First-principles data

formula & symmetry & case & theory & remark & result \\
\hline
Hf$_2$ZrTiSe$_8$ & P2 & 2D sheet, layer count 1 & rev-vdW-DF2 & - & E$_{vac}$ − E$_{VBM}$ 5.56 eV \\
Mn3CoIr2Si6 & C2/m & - & r2SCAN meta-GGA & - & calculated density 9.445 g/cm3; mean nearest-neighbor separation 2.399 Å; unit-cell parameter a 8.070 Å; b-axis length 5.636 Å; c lattice constant 6.300 Å; β (conventional cell) 107.6 ° \\
EuHgPb & P63mc & (10-10) surface, 12.9 Å film & HSEsol & doubtful: it includes the strain energy of another functional's geometry & γ$_{surf}$ 0.94 J/m2 \\
MgCdIn$_4$O$_8$ & R3m & neutral point defect Mg$_{i}$, 28 atoms per supercell & r2SCAN meta-GGA & - & largest atomic shift in the host crystal 5.119 Å \\